First-principles data

Within GGA-PBEsol, stishovite (SiO<sub>2</sub>) is found to have an energy difference ΔE with respect to the C2 phase of 36.62 meV per atom.
Within SevenNet-l3i5 (machine-learned potential), ordered Mg<sub>0.5</sub>Zn<sub>0.5</sub>O in R-3m is found to have an energy difference ΔE with respect to the C2 phase of 19.51 meV per atom.
Within GGA-PBE, α-cristobalite-like CO<sub>2</sub> in P4<sub>1</sub>2<sub>1</sub>2 (remark: doubtful: it includes the strain energy of another functional's geometry) is found to have an energy difference ΔE with respect to the C2 phase of 8.50 meV per atom.
BAlN2 in P3m1 was studied in SevenNet-0 (machine-learned potential), where its energy difference ΔE with respect to the C2 phase equals 122.0 meV per atom.